GaP (001) (clean, 2x4 mixed-dimer reconstruction), reaction Zn(CH3)2(g) → ZnCH3* + CH3* (dissociative adsorption; ZnCH3 goes to the P atom and CH3 to the Ga atom) at the two atoms of one dimer (bare Ga and bare P), surface cell area 2.36 nm² by r2SCAN+rVV10 → length of the newly formed Zn-P bond in the product 2.23 Å, length of the newly formed C-Ga bond in the product 1.97 Å
clean InP(001)-2×4 with mixed dimers, reaction Zn(CH3)2(g) → ZnCH3* + CH3* (dissociative adsorption; ZnCH3 goes to the P atom and CH3 to the In atom) at the two atoms of one dimer (bare In and bare P), 2.77 nm² cell by r2SCAN+rVV10 → length of the newly formed Zn-P bond in the product 2.22 Å, length of the newly formed C-In bond in the product 2.17 Å